First-principles data

Ag3 Gd1 [Pm-3m, #221] was studied in r2SCAN, where its magnetization M equals 0.00 μB per atom.
As3 La4 [I-43d, #220] was studied in r2SCAN, where its magnetization M equals 0.00 μB per atom.
As2 Li2 Pa1 [P-3m1, #164] was studied in r2SCAN (remark: the magnetic order is undecided), where its magnetization M equals 0.00 μB per atom.
Within r2SCAN, P1 Sc2 U1 [P21/c, #14] is found to have a magnetization M of 0.00 μB per atom.
F4 Fe1 Mn1 [I41md, #109] was studied in r²SCAN+rVV10, where its magnetization M equals 0.00 μB per atom.
Within r2SCAN, Ag1 La1 O1 Se1 [P4/nmm, #129] is found to have a magnetization M of 0.00 μB per atom.
Within r2SCAN, Cs1 O4 Pb1 Ta1 [Cm, #8] is found to have a magnetization M of 0.00 μB per atom.
Ge1 O2 [I-43m, #217] was studied in r2SCAN, where its magnetization M equals 0.00 μB per atom.
BeSiP2 [I-42d] was studied in r²SCANh, where its magnetization M equals 0.00 μB per atom.
Co4 La1 Mn3 O12 [Im-3, #204] was studied in PBE, where its magnetization M equals 0.00 μB per atom.
GaAsO3 [R3m] was studied in r²SCAN+D4, where its magnetization M equals 0.00 μB per atom.
Within r2SCAN, La1 O4 P1 [Cmcm, #63] is found to have a magnetization M of 0.00 μB per atom.